First-principles data

Within DFT (r2SCAN), a Zn atom (neighbours O at 1.89, 1.90, 2.02 and 2.10 Å; nearest metal Ga at 2.73 Å; 2.56 Å from the defect) at interstitial H (charge +1; as a hydroxyl; nearest metals Ga at 2.4 Å, Zn at 2.4 Å, Zn at 2.6 Å, Zn at 2.9 Å and Zn at 3.2 Å) in a-InGaZnO₄ obtained at a quenching rate of 270 K ps⁻¹ (remark: such values missed their lab check; a learned potential made the glass) is found to have an electric quadrupole interaction constant C_Q(⁶⁷Zn) of -25.3 MHz and an EFG asymmetry parameter η of 0.78.